Simulation summary

compound	symmetry	functional	remark	magnetic moment [μB per atom]
orthorhombic CuGeAsTe	Pca2$_1$	r2SCANh	-	0.00
triclinic MoGa$_{20}$Sc$_{11}$O$_{48}$	P1	r2SCAN meta-GGA	-	0.04
tetragonal AgTbSe$_2$	I4$_1$md	rev-vdW-DF2	4f moments left out	0.00
tetragonal AlCuGeTe$_4$	I$\bar{4}$	r2SCAN+rVV10	-	0.00
monoclinic AlLu$_{15}$O$_{16}$Se$_8$	Cm	r2SCANh	-	0.00
orthorhombic K$_2$TeSe$_2$	Cmc2$_1$	r2SCAN+rVV10	-	0.00
trigonal Au$_2$Pt	P$\bar{3}$m1	r2SCAN+rVV10	-	0.00
orthorhombic TiY$_4$N$_5$	Immm	r2SCAN meta-GGA	-	0.00
rhombohedral Zr$_2$PSe$_2$	R$\bar{3}$m	r2SCAN+rVV10	-	0.00
Sr19Ga9N9	C2/m	r2SCAN+rVV10	the magnetic order is undecided	0.01
NbB3	C2/c	r2SCAN+rVV10	-	0.00
triclinic VAl$_7$InLa$_7$O$_{24}$	P1	r2SCANh	the magnetic order is undecided	0.05
PtGe4	Ccce	r2SCAN meta-GGA	-	0.00
Cu1 Pr4 S3	I4/mmm, tetragonal	r2SCAN meta-GGA	4f moments left out	0.00
hexagonal Mg$_6$Ce$_2$Si$_3$	P$\bar{6}$2m	r2SCAN meta-GGA	the magnetic order is undecided	0.00
cubic BeHg$_3$Te$_4$	P$\bar{4}$3m	r2SCANh	-	0.00
Mg2SnO4	P4122	r2SCAN meta-GGA	-	0.00
InTi$_2$N MAX phase	-	DFT-LDA	-	0.00
triclinic Cd$_8$Mg$_8$OTe$_8$Se$_7$	P1	HSEsol	-	0.00
orthorhombic PtZrGe	Pnma	r2SCAN meta-GGA	-	0.00
tetragonal Fe$_4$CaCsP$_4$	P4/mmm	r2SCAN meta-GGA	-	0.00
rhombohedral barium hexafluorostannate	R$\bar{3}$	r2SCAN meta-GGA	-	0.00
hexagonal Sr$_3$BO$_3$As	P6$_3$/mmc	r2SCAN+rVV10	-	0.00
AlPO4	P21	r2SCAN+rVV10	-	0.00
rhombohedral Cd$_5$Bi$_3$O$_{12}$	R$\bar{3}$	r2SCAN meta-GGA	-	0.00
LuThIr4	F-43m	r2SCAN meta-GGA	-	0.00
LiAcN	P4/nmm	r2SCAN+rVV10	-	0.00
hexagonal niobium phosphide	P$\bar{6}$m2	r2SCAN+rVV10	-	0.00
rhombohedral Ag$_4$MgSc$_3$	R$\bar{3}$m	r2SCAN meta-GGA	-	0.00
hexagonal AlGaHf$_4$C$_2$	P$\bar{6}$m2	DFT (PBEsol)	-	0.00
triclinic Rb$_3$KNb$_4$P$_8$O$_{32}$	P$\bar{1}$	HSE06 hybrid DFT	-	0.00
orthorhombic Sr$_2$BN$_2$F	Pnma	HSE06 hybrid DFT	-	0.00